Simulation summary

- SrPdAs (space group P63/mmc), (10-12) surface: DFT (r2SCAN) γ_surf 0.81 J/m²
- Rh₃AsSe₇ (space group R3), (32̄1̄2) slab: r2SCAN+rVV10 (remark: may be polar) γ_surf 1.16 J/m²
- scandium zirconium oxide (Sc₃ZrO) (space group Cm), (421̄) slab: DFT (r2SCAN) γ_surf 1.48 J/m²
- LiRh₃ intermetallic (space group Imm2), (011) slab: DFT (r2SCAN) γ_surf 2.05 J/m²
- WC-type MoC, (101̄1) slab: DFT (r2SCAN) γ_surf 3.52 J/m²
- C₆O₂N₄F₆ (space group P2₁/c), (001) slab: r2SCAN+rVV10 γ_surf 0.16 J/m²
- CaTi(BO3)2 (space group R-3), (10-14) surface: DFT (r2SCAN) γ_surf 0.81 J/m²
- lanthanum indium sulfide (LaIn₃S₆) (space group P2₁/m), (101̄) slab: DFT (r2SCAN) γ_surf 0.17 J/m²
- Ti₆InBi intermetallic (space group Amm2), (011) slab: DFT (r2SCAN) γ_surf 1.29 J/m²
- barium lutetium copper oxide (Ba₂LuCuO₄) (space group P4/mmm), (101) slab: DFT (r2SCAN) γ_surf 0.82 J/m²
- Fe₁₉Si₁₂O₄₈ (space group P1̄), (100) slab: DFT (r2SCAN) γ_surf 0.98 J/m²
- ordered Hg₀.₂₅Zn₀.₇₅Se (space group Pmn2₁), (230) slab: DFT (r2SCAN) γ_surf 0.30 J/m²
- silver cadmium bromide (AgCdBr₃) (space group P2₁), (001) slab: r2SCAN+D4 γ_surf 0.14 J/m²
- PbSb2O6-type CaSb2O6 (space group P-31m), (10-11) surface: DFT (r2SCAN) γ_surf 1.06 J/m²
- Ba₂AgGa₇ intermetallic (space group P4̄m2), (100) slab: DFT (r2SCAN) γ_surf 0.78 J/m²
- rubidium neodymium sulfide (RbNdS₂) (space group R3̄m), (0001) slab: DFT (r2SCAN) γ_surf 0.50 J/m²
- thulium manganese germanide (TmMnGe) (space group Pnma), (101) slab: DFT (r2SCAN) γ_surf 1.37 J/m²
- ZnIrB₄C₁₆N₁₆ (space group C2/m), (101̄) slab: r2SCAN+rVV10 γ_surf 0.24 J/m²
- Be8Sn8SbAs12P3 (space group C2), (011) surface: DFT (r2SCAN) γ_surf 0.86 J/m²
- cooperite (PtS), (101) slab: DFT (r2SCAN) γ_surf 0.93 J/m²
- calcium palladium antimonide (Ca₂Pd₂Sb) (space group Fdd2), (010) slab: DFT (r2SCAN) γ_surf 0.80 J/m²
- Fe13Ge2 (space group P-1), (11-2) surface: DFT (r2SCAN) γ_surf 2.15 J/m²
- calcium iridium aluminum silicide (CaIrAl₄Si₂) (space group P4/mmm), (102) slab: DFT (r2SCAN) γ_surf 1.05 J/m²
- InSbSe (space group P-3m1), (01-12) surface: DFT (r2SCAN) (remark: perhaps lowered by a distortion) γ_surf 0.31 J/m²